crystal, space group, functional, result
Hg5ZnSe5Te, P3, GGA-PBEsol, V/N 28.6 Å³/atom
PbCaFeN2, C2/m, BEEF-vdW, calculated VBM–CBM gap 0.00 eV